| crystal | case | functional | remark | average length of the stretching bonds [Å] |
|---|---|---|---|---|
| a-SiO2 terminated by OH at an areal density of 4.1 nm⁻² | band of the O-H stretch of weakly hydrogen-bonded OH bonded to Hf and Si (one mode per cell) at the reacting site after the step (O)2HfCl2* + H2O → (O)2HfCl(OH)* + HCl (earlier: HfCl4 binds at O-H and loses Cl as HCl, then the grafted group loses Cl as HCl to another O-H), lateral cell size 1.5 nm² | DFT-PBEsol | one small patch, and a learned potential made the glass; the product may have lower forms | 0.986 |